Computed values

Cs3CeY2Te6 in C2/m
functional: r2SCAN+rVV10
formation energy from the elements: -1.67 eV atom⁻¹